At the r2SCAN+U level, Na2AcPuO6 in P21/c shows a magnetic moment per atom of 0.0 μB per atom. At the r2SCAN level, PuSn2 in I41/amd, no. 141 shows a magnetic moment per atom of 0.0 μB per atom. According to r2SCAN, Mn3C2 in R-3c has a magnetic moment per atom of 1.4 μB per atom. According to r2SCAN, InB4O7 in Pmn21, no. 31 has a magnetic moment per atom of 0.0 μB per atom. According to r2SCAN, Rb2LiPdF6 in I4/mmm, no. 139 has a magnetic moment per atom of 0.0 μB per atom. At the r2SCAN+rVV10 level, Na2MnTi2Te6 in C2/m, no. 12 shows a magnetic moment per atom of 0.5 μB per atom. At the r2SCAN level, K3AgPu2O9 in P-3m1 shows a magnetic moment per atom of 0.0 μB per atom. At the r2SCAN+U level, Mn2P4O13 in C2221, no. 20 shows a magnetic moment per atom of 0.0 μB per atom.